First-principles data

Formula  Space group  System  Method  Remark  Result
Pt2CuZn  R-3m  neutral Zn vacancy, 36-atom cell  r2SCAN+SOC  -  density of electronic states g(E) within roughly 0.4 eV on either side of the Fermi level 0.463 states/eV per atom
titanium tantalum aluminum carbide (Ti4TaAl2C3)  #160  C-site S (S_{C}) (site 3 of 3), 1 out of 12  DFT-PBEsol  -  density of electronic states g(E) within roughly 0.4 eV on either side of the Fermi level 0.363 states/eV per atom
intermetallic Zr5Rh2Pt  #69  Rh-site Fe (Fe_{Rh}), 1 out of 8  DFT-PBEsol  -  density of electronic states g(E) within roughly 0.4 eV on either side of the Fermi level 1.101 states/eV per atom
hafnium titanium germanide (HfTiGe)  #129  neutral Hf vacancy defect (Vac_{Hf}), 24-atom simulation cell  DFT-PBEsol  -  density of electronic states g(E) within roughly 0.4 eV on either side of the Fermi level 0.884 states/eV per atom
strontium calcium platinum boride (SrCaPt8B2)  #191  B-site C (C_{B}), 25% C-doped  DFT (LDA)  -  density of electronic states g(E) within roughly 0.4 eV on either side of the Fermi level 0.494 states/eV per atom
SnGe4Si  #6  neutral Sn vacancy defect (Vac_{Sn}) (next to 4 Ge), 24-atom simulation cell  DFT-PBEsol  -  density of electronic states g(E) within roughly 0.4 eV on either side of the Fermi level 0.226 states/eV per atom
intermetallic ScCo2  #194  -  DFT-PBEsol  -  density of electronic states g(E) within roughly 0.4 eV on either side of the Fermi level 1.239 states/eV per atom; near-E_F spin polarization -20.59 %; maximum atom-resolved spin moment 0.618 μB
intermetallic Hf2RhAl3  #166  neutral Al vacancy defect (Vac_{Al}), 24-atom simulation cell  r2SCAN+SOC  -  density of electronic states g(E) within roughly 0.4 eV on either side of the Fermi level 0.714 states/eV per atom
iron aluminum silicide (Fe5Al4Si)  #123  -  DFT-r2SCAN  -  density of electronic states g(E) within roughly 0.4 eV on either side of the Fermi level 0.754 states/eV per atom; near-E_F spin polarization -51.56 %; maximum atom-resolved spin moment 1.018 μB
Ti3Ni3Ge2Si  #189  neutral Ge vacancy defect (Vac_{Ge}), 27-atom simulation cell  DFT-HSE06  -  density of electronic states g(E) within roughly 0.4 eV on either side of the Fermi level 0.498 states/eV per atom
Mn12Si3Ge  #221  -  AM05  doubtful  density of electronic states g(E) within roughly 0.4 eV on either side of the Fermi level 0.954 states/eV per atom; near-E_F spin polarization 66.99 %; maximum atom-resolved spin moment 2.339 μB
intermetallic PdAg8  #139  -  TASK  -  density of electronic states g(E) within roughly 0.4 eV on either side of the Fermi level 0.196 states/eV per atom
tantalum aluminum carbide (Ta4AlC3)  #194  Al-site Pb (Pb_{Al}), 25% Pb-doped  r2SCAN+SOC  -  density of electronic states g(E) within roughly 0.4 eV on either side of the Fermi level 0.317 states/eV per atom
Ni3Sn-type Ni3In  -  -  AM05  -  density of electronic states g(E) within roughly 0.4 eV on either side of the Fermi level 1.226 states/eV per atom; near-E_F spin polarization -18.88 %; maximum atom-resolved spin moment 0.167 μB
vanadium molybdenum nitride (V3Mo5N8)  #164  N-site S (S_{N}) (next to 3 Mo and 3 V), 1 out of 16  DFT-HSE06  -  density of electronic states g(E) within roughly 0.4 eV on either side of the Fermi level 0.327 states/eV per atom
A15-type V3Ge  -  vanadium-site La (La_{V}), 1 out of 24  DFT-HSE06  doubtful: the cell isn't fully relaxed  density of electronic states g(E) within roughly 0.4 eV on either side of the Fermi level 0.640 states/eV per atom
intermetallic Hf6CuZn5  #12  neutral Hf vacancy defect (Vac_{Hf}) (next to 1 Cu and 7 Zn), 24-atom simulation cell  DFT-HSE06  -  density of electronic states g(E) within roughly 0.4 eV on either side of the Fermi level 0.605 states/eV per atom
intermetallic Ba3Pd2Ag7  #166  -  DFT-HSE06  -  density of electronic states g(E) within roughly 0.4 eV on either side of the Fermi level 0.393 states/eV per atom
CdGeP2  #8  -  DFT-r2SCAN  -  density of electronic states g(E) within roughly 0.4 eV on either side of the Fermi level 0.219 states/eV per atom
molybdenum phosphide (Mo2P3)  #187  -  AM05  -  density of electronic states g(E) within roughly 0.4 eV on either side of the Fermi level 0.216 states/eV per atom
B1 ZrC  -  Zr-site Cd (Cd_{Zr}), 1 out of 16  r2SCAN+D3(BJ)-ATM  -  density of electronic states g(E) within roughly 0.4 eV on either side of the Fermi level 0.227 states/eV per atom
Hf6CoP2  P31m  Ti substituting for Hf (11-fold site), 1 in 36  BEEF-vdW  -  density of electronic states g(E) within roughly 0.4 eV on either side of the Fermi level 0.724 states/eV per atom
intermetallic W3Ru3Pt2  #47  -  OFR2  -  density of electronic states g(E) within roughly 0.4 eV on either side of the Fermi level 0.643 states/eV per atom
intermetallic Ti7Al6  #166  neutral Al vacancy defect (Vac_{Al}), 52-atom simulation cell  r2SCAN+D3(BJ)-ATM  -  density of electronic states g(E) within roughly 0.4 eV on either side of the Fermi level 0.791 states/eV per atom
Y3Ru3Ga8  C2/m  neutral Y vacancy (12-fold site), 28-atom cell  DFT-r2SCAN  -  density of electronic states g(E) within roughly 0.4 eV on either side of the Fermi level 0.553 states/eV per atom
intermetallic Ag4SnBi  #216  Bi-site Sb (Sb_{Bi}), 1 out of 4  DFT-HSE06  -  density of electronic states g(E) within roughly 0.4 eV on either side of the Fermi level 0.302 states/eV per atom
W2Mo2P5As3  #8  -  MVS  -  density of electronic states g(E) within roughly 0.4 eV on either side of the Fermi level 0.191 states/eV per atom
In2SnGeTe4  #10  Ge-site Sb (Sb_{Ge}), 1 out of 4  r2SCAN+SOC  -  density of electronic states g(E) within roughly 0.4 eV on either side of the Fermi level 0.383 states/eV per atom
strontium magnesium nitride (Sr3MgN)  #166  N-site F (F_{N}), 1 out of 7  DFT-HSE06  -  density of electronic states g(E) within roughly 0.4 eV on either side of the Fermi level 0.569 states/eV per atom
niobium tungsten molybdenum selenide (Nb2WMoSe8)  #187  -  r2SCAN+D3(BJ)  -  density of electronic states g(E) within roughly 0.4 eV on either side of the Fermi level 0.392 states/eV per atom
Y4CNS2  #10  -  DFT-PBEsol  -  density of electronic states g(E) within roughly 0.4 eV on either side of the Fermi level 0.224 states/eV per atom
TiW3  Fm-3m  neutral Ti-on-W antisite (next to 8 W), 32-atom cell  rev-vdW-DF2  -  density of electronic states g(E) within roughly 0.4 eV on either side of the Fermi level 0.916 states/eV per atom